- monoclinic (P21/c) Hf0.5Zr0.5O2 with La on 6.25% of the cation sites and compensating vacancies on 1.56% of the O sites, clamped to the polar phase's (001) plane at -2% biaxial strain, in its own lowest orientation, one quasi-random Hf15Zr15La2O63 cell: r²SCAN+rVV10 Bader charge of La (average) 2.13 e, Bader charge of Hf (average) 2.71 e, Bader charge of Zr (average) 2.67 e, Bader charge of O (average) -1.35 e
- clean tungsten (110) surface, reaction MoO2(acac)2 → C10H13MoO6* + H* (by C-H scission; MoO2(acac)2 = bis(acetylacetonato)dioxomolybdenum) at a full inhibitor layer of aniline (bound by aniline → C6H6N* + ½ H2; 2.0 per nm²), A = 1.48 nm², P = 10 Pa: transition-state theory on optB88-vdW//r²SCAN+rVV10 (remark: not checked against measurements; with estimated vibrations) Arrhenius activation energy for reaction from the adsorbed state (250 °C) 1.82 eV, log10 of the first-order rate constant for reaction of the adsorbed species, in s⁻¹, at 250 °C -4.4, log10(k$_{rev}$/s⁻¹) at 250 °C 1.3, log10 of the reactive uptake coefficient at 250 °C 0.0
- the reaction SiCl3N(C(CH3)(NCH3))(CH3)* → SiCl2N(C(CH3)(NCH3))(CH3)* + Cl* on Si-terminated IrSi(011) (axes b < a < c): rev-vdW-DF2 (remark: DFT didn't follow the whole path) length of the breaking Si-Cl bond in the transition state 2.12 Å, magnitude of the TS imaginary frequency with the slab atoms held fixed 78 cm-1, transition-state net Bader charge of the adsorbate -0.36 e, change in forward activation energy on including zero-point energy -0.05 eV
- Cu at the (11-22)[1-100] symmetric tilt grain boundary in hcp Ru, one solute atom per 0.95 nm²: RPBE (remark: only its sign in r2SCAN was checked against measurements) Rice-Wang change in cleavage work per impurity atom (negative when embrittling), impurity at its minimum-energy site on either cleaved surface -0.95 eV
- isolated neutral F–Se atom pair, most stable electronic state found, E = 0 for the dissociated atoms: scalar-relativistic PBE0 (remark: not checked against measurements) V(r = 1 Å) 38.78 eV, V(r = 1.1 Å) 20.12 eV, V(r = 1.2 Å) 9.341 eV, V(r = 1.3 Å) 3.156 eV, V(r = 1.4 Å) -0.323 eV, V(r = 1.5 Å) -2.191 eV
- a single Ir adatom on Cu(100) under 3% of biaxial tension: transition-state theory on RPBE with r²SCAN+rVV10's prefactor (remark: not checked against measurements) Γ$_{hop}$ per path in the easiest direction at 25 °C 1e-07 s⁻¹, Γ$_{hop}$ per path in the easiest direction at 100 °C 0.00083 s⁻¹, Γ$_{hop}$ per path in the easiest direction at 250 °C 24 s⁻¹, Γ$_{hop}$ per path in the easiest direction at 400 °C 7100 s⁻¹
- the gas-phase ion-pair formation e⁻ + As(O)H2 → As(O)H⁺ (rearranged) + H⁻ + e⁻: B2GP-PLYP-D3(BJ)//ωB97X-D3(BJ) (remark: not checked against measurements) thermodynamic threshold (T = 0 K) 9.09 eV
- gas-phase dissociative ionization e⁻ + SiMe3(CF3) → SiMe2(CF3) + CH3⁺ + 2 e⁻: B2GP-PLYP-D3(BJ)//ωB97X-D3(BJ) (remark: not checked against measurements) thermodynamic threshold (T = 0 K) 13.70 eV
- uncharged aqueous species [NbOCl$_2$(OH)(H$_2$O)$_2$], S = 0 state in a distorted octahedral environment: ωB97M-V/SMD//B3LYP-D4 with no outer waters net atomic charge of niobium from intrinsic atomic orbitals 1.60 e, average intrinsic atomic orbital (IAO) charge per Cl ligand -0.49 e, O(oxo) IAO charge -0.59 e, intrinsic atomic orbital (IAO) charge of the hydroxo ligand -0.32 e, mean IAO charge of the aqua ligands 0.15 e, IAO charge on the most positive H 0.443 e
- Ni atom dissolved interstitially in amorphous Al$_2$O$_3$, defect charge +2, E$_F$ at mid-gap, mean over cells (lowest-energy site in each): r²SCAN+rVV10 on r²SCAN geometries (remark: not checked against measurements; a learned potential made the glass; the glass settled further in some cells) heat of solution relative to bulk Ni 1.61 eV, solution energy with a gas-phase Ni atom as reference -3.24 eV
- CHNH$_2$* → NH$_2$* + CH* on Si-terminated tetragonal WSi$_2$(112): harmonic transition-state theory on r²SCAN+rVV10//rev-vdW-DF2 (remark: the same calculation in rev-vdW-DF2 missed its lab check on barriers; the surface itself rearranges) 200 °C forward rate constant, log10(k/s⁻¹) 6.7, 300 °C forward rate constant, log10(k/s⁻¹) 7.8, 400 °C forward rate constant, log10(k/s⁻¹) 8.5, log₁₀(k_−1/s⁻¹), reverse step, per site with θ = 1 for each reacting adsorbate, T = 300 °C -7.5
- OH/H-terminated Si(100)-(2×1) (one of each per dimer, all OH on the same side of the dimer row), N atom (in C11H24N3Zr; bonded to H, 2 C and Zr) of reacted ZrCp(NMe2)3 (turned into C11H24N3Zr (with H from the slab, on O)), at a coverage of 0.85/nm²: r²SCAN ΔSCF on r²SCAN+rVV10 geometries (remark: not checked against measurements; other products may be lower) N 1s BE shift vs. N bonded to 2 C and Zr in ZrCp(NMe2)3(g) 2.11 eV, initial-state part of the N 1s shift (relative to N bonded to 2 C and Zr in gaseous ZrCp(NMe2)3) 2.57 eV, final-state (screening) part of the N 1s shift (relative to N bonded to 2 C and Zr in gaseous ZrCp(NMe2)3) -0.46 eV